Computed values

According to GGA-PBEsol, hexagonal Gd2O3 has a density of 8.692 g/cm3, an avg. NN distance rNN of 2.297 Å, a unit cell dimension a of 3.702 Å, a c-axis length of 5.835 Å and a ⟨dNN⟩ (Gd site, 7-fold coordination) of 2.392 Å. Experimentally, Gd2O3 (phase not stated) has a density of 7.41 g/cm³ (theoretical density).